Calculations on La3Ag in P4/mmm with PET-OMat-S (machine-learned potential) yield a bulk modulus of 28 GPa.